amorphous SiO2 of low density, one Xe atom, at one cell's bottleneck, in a ring of 8 Si and 8 O atoms, centred 2.7 Å from the nearest atom of the undisturbed glass, closest contact Xe to O 3.03 Å | r2SCAN+rVV10 (remark: the glass is a bond-switching model) | length of the hop over the barrier: 5.5 Å | largest net move of an atom of the glass in the hop over the barrier: 0.1 Å | barrier of that single hop from its shallower side (at coarser settings): 0.75 eV | barrier of that single hop from its deeper side (at coarser settings): 0.80 eV
amorphous Si36N22C28H54 (SiCN:H, [H] = 39 at.%), one H2 molecule, at one cell's bottleneck, centred 1.96 Å from the nearest atom of the undisturbed glass, closest contact H to H 1.84 Å | r2SCAN+rVV10 (remark: the glass is a bond-switching model) | length of the hop over the barrier: 4.2 Å | largest net move of an atom of the glass in the hop over the barrier: 0.2 Å | barrier of that single hop from its shallower side (at coarser settings): 0.13 eV | barrier of that single hop from its deeper side (at coarser settings): 0.19 eV
Si42C10O64 model of amorphous silicon oxycarbide containing 9 at.% carbon and no hydrogen, one Xe atom, at one cell's bottleneck, in a ring of 9 Si and 9 O atoms, centred 2.46 Å from the nearest atom of the undisturbed glass, closest contact Xe to O 2.73 Å | r2SCAN+rVV10 (remark: the glass is a bond-switching model) | length of the hop over the barrier: 6.7 Å | largest net move of an atom of the glass in the hop over the barrier: 0.1 Å | barrier of that single hop from its shallower side (at coarser settings): 1.10 eV | barrier of that single hop from its deeper side (at coarser settings): 1.84 eV
porous low-k organosilicate glass (SiCOH) with two methyl groups per three Si atoms (simulated as Si27C18O45H54), one Ar atom, at one cell's bottleneck, centred 2.52 Å from the nearest atom of the undisturbed glass, closest contact Ar to H 2.83 Å | r2SCAN+rVV10 (remark: the glass is a bond-switching model) | length of the hop over the barrier: 5.5 Å | largest net move of an atom of the glass in the hop over the barrier: 0.1 Å | barrier of that single hop from its shallower side (at coarser settings): 0.04 eV | barrier of that single hop from its deeper side (at coarser settings): 0.08 eV
SiO2 glass with six Si atoms per OH group (represented by Si36O75H6), one He atom, at one cell's bottleneck, in a ring of 11 Si and 11 O atoms, centred 1.54 Å from the nearest atom of the undisturbed glass, closest contact He to H 1.78 Å | r2SCAN+rVV10 (remark: the glass is a bond-switching model) | length of the hop over the barrier: 3.1 Å | largest net move of an atom of the glass in the hop over the barrier: 0.3 Å | barrier of that single hop from its shallower side (at coarser settings): 0.03 eV | barrier of that single hop from its deeper side (at coarser settings): 0.23 eV
amorphous Ta2O5, one Ar atom, at one cell's bottleneck, centred 1.24 Å from the nearest atom of the undisturbed glass, closest contact Ar to O 2.64 Å | r2SCAN+rVV10 (remark: a learned potential made the glass; bonds of the glass change; one of the path's saddles is unconfirmed, so the barrier may be too low) | length of the hop over the barrier: 0.8 Å | largest net move of an atom of the glass in the hop over the barrier: 1.6 Å | barrier of that single hop from its shallower side (at coarser settings): 0.77 eV | barrier of that single hop from its deeper side (at coarser settings): 1.36 eV
Si4O5N2 (amorphous), one Cl2 molecule, at one cell's bottleneck, in a ring of 6 Si, 1 N and 5 O atoms, centred 1.95 Å from the nearest atom of the undisturbed glass, closest contact Cl to O 2.65 Å | r2SCAN+rVV10 (remark: a learned potential made the glass; for the intact gas, which may also react with the glass) | length of the hop over the barrier: 8.6 Å | largest net move of an atom of the glass in the hop over the barrier: 0.2 Å | barrier of that single hop from its shallower side (at coarser settings): 2.11 eV | barrier of that single hop from its deeper side (at coarser settings): 3.02 eV
amorphous SiOCN with 11% H (modelled as Si40O40N18C10H14), one NH3 molecule, at one cell's bottleneck, in a ring of 8 Si, 1 C, 2 N and 5 O atoms, centred 2.03 Å from the nearest atom of the undisturbed glass, closest contact H to H 2.07 Å | r2SCAN+rVV10 (remark: the glass is a bond-switching model) | length of the hop over the barrier: 4.6 Å | largest net move of an atom of the glass in the hop over the barrier: 0.2 Å | barrier of that single hop from its shallower side (at coarser settings): 0.66 eV | barrier of that single hop from its deeper side (at coarser settings): 0.91 eV
organosilicate glass (SiCOH) with 25% of the bridging O atoms replaced by CH2 (Si32C16O48H32 supercell), one CH4 molecule, at one cell's bottleneck, in a ring of 8 Si, 2 C and 6 O atoms, centred 1.49 Å from the nearest atom of the undisturbed glass, closest contact H to H 2.07 Å | r2SCAN+rVV10 (remark: the glass is a bond-switching model) | length of the hop over the barrier: 5.1 Å | largest net move of an atom of the glass in the hop over the barrier: 1.6 Å | barrier of that single hop from its shallower side (at coarser settings): 0.46 eV | barrier of that single hop from its deeper side (at coarser settings): 0.99 eV
methyl-terminated OSG (SiCOH) with Me/Si = 1.0 (Si22C22O33H66 cell), one H2 molecule, at one cell's bottleneck, centred 2.13 Å from the nearest atom of the undisturbed glass, closest contact H to H 2.26 Å | r2SCAN+rVV10 (remark: the glass is a bond-switching model) | length of the hop over the barrier: 0.8 Å | largest net move of an atom of the glass in the hop over the barrier: 3.3 Å | barrier of that single hop from its shallower side (at coarser settings): 0.17 eV | barrier of that single hop from its deeper side (at coarser settings): 0.18 eV